Calculated properties

At the r²SCAN+rVV10 level, a shorted parallel-plate capacitor made of (0001)-oriented WZ Al0.67Sc0.33N and (111)-oriented, carbon-terminated TiC electrodes (8 cation planes thick, ordered alloy with zigzag chains of the rarer cation, rock-salt TiC strained to fit the film, single domain, at the interface that the polarization points away from) (remark: not checked against measurements; the electrode is strained by up to 7.1%; an electrode reconstructed; an interface reacted) shows an areal density of Al(film)–C(electrode) contacts of 7.2 per nm², a smallest interatomic separation between film-side Al and electrode-side C of 2.04 angstrom, a mean contact distance between the film's aluminum and the electrode's carbon atoms of 2.11 angstrom, an areal density of Sc(film)–C(electrode) contacts of 10.9 per nm², a smallest interatomic separation between film-side Sc and electrode-side C of 2.40 angstrom and a mean contact distance between the film's scandium and the electrode's carbon atoms of 2.49 angstrom.